{"formula": "Sn3SSe2Te3", "sg": "P3m1, #156", "case": "on the lattice of Pt3SSe2Te3", "xc": "r2SCAN+rVV10", "remark": "doubtful", "density of states within about 0.2 eV of the Fermi level [states/eV per atom]": 0.313}